Calculated properties

RhAuSn2 (P-3m1), using the NiAuSn2 cell parameters
functional: GGA-PBEsol
phonon contribution to the basal-plane electrical resistivity at 300 K: 7.942 μΩ-cm
phonon-limited resistivity along the c axis at 300 K: 19.45 μΩ-cm
λe-ph: 0.409
electron mean free path at 300 K: 10.42 nm

YInGe2O7 (C2), under biaxial strain of +2% in the (001) plane, other dimensions fixed
functional: GGA-PBEsol
static dielectric constant ε0: 11.2